DFT results

Compound; Symmetry; Method; Result
BiCu8In4Al4Te15; P1; HSEsol; "largest atom-resolved magnetic moment 0.05 μ_B; magnetization 0.00 T"
TaNi; Cmcm; r2SCAN; "calculated density 13.94 g/cm^3; energy above the convex hull of competing phases 107 meV per atom; E_coh per atom 6.49 eV atom⁻¹; N(EF) 0.77 per eV per atom"